{"compound": "InCu₂Sc₂(100) surface", "space_group": "P4/mbm", "system": "7.1 Å film", "method": "r2SCAN+D3(BJ)+SOC", "vacuum work function [eV]": 3.55}
{"compound": "Rh₄Mo(110) surface", "space_group": "I4/m", "system": "12.8 Å film", "method": "rev-vdW-DF2", "vacuum work function [eV]": 4.84}
{"compound": "Pd₃NbMg₂(101) surface", "space_group": "P4/mmm", "system": "11.3 Å film", "method": "DFT-HSE06", "vacuum work function [eV]": 3.93}
{"compound": "Y₄SiGeS₂(100) surface", "space_group": "I4̄m2", "system": "14.1 Å film", "method": "r2SCAN+SOC", "vacuum work function [eV]": 3.75}